NiCu₂Au in #119; DFT-r2SCAN; states at the Fermi level 0.47 per eV per atom